DFT results

cubic Fr2WBr6 in Fm-3m, (111) facet, 6.2 Å thick layer
functional: r2SCAN+rVV10
work function: 4.03 eV